Calculated properties

formula  system  method  remark  result
hexagonal gallium mononitride  Mg–Cd complex (Mg<sub>Ga</sub>–Cd<sub>Ga</sub>), charge -1, spin 1/2, about Cs symmetry, nucleus: Ga with 4 N at 1.93 to 1.96 Å, 5.12 Å from the atom with the most spin, mean of 2 alike  r2SCAN on HSE06 geometries  -  ⁶⁹Ga nuclear quadrupole coupling eQV_zz/h 4.41 MHz; spin density integrated over the atom's Voronoi cell 0.002 electrons
gas-phase protolysis Al(CH<sub>3</sub>CH(CH<sub>3</sub>)O)(CH<sub>3</sub>)(NH<sub>2</sub>) + NH<sub>3</sub> → Al(CH<sub>3</sub>CH(CH<sub>3</sub>)O)(NH<sub>2</sub>)<sub>2</sub> + CH<sub>4</sub>  -  r2SCAN-D4//ωB97X-D3(BJ)  the same calculation in ωB97M-V missed its lab check on activation energies  enthalpy of the singlet transition state relative to the separated reactants at 298 K 18.5 kJ/mol
hydroxylated α-quartz SiO<sub>2</sub>(10-10) with 7.6 vicinal silanols nm⁻²  etch step (*O)3Si(OH) + HF(g) + H2O(g) → (*O)2SiF(OH) + *OH + H2O(g) (HF breaking the Si-O back bond, with H2O as the proton's relay), simulation cell of 1.31 nm²  rev-vdW-DF2//r2SCAN+rVV10  not checked against measurements; a better way to the gas may need less  desorption energy of the gas-phase product 0.45 eV
AlEt3 adsorbed on Si(100)-(2×1), with one F on each dimer atom  molecular adsorption, coverage 0.85 nm⁻²  r2SCAN+rVV10  at best metastable, as a reacted form is lower in r2SCAN+rVV10  q<sub>ads</sub> (Bader, net) 0.10 e; shift in the local vacuum level above the surface upon adsorption -0.04 eV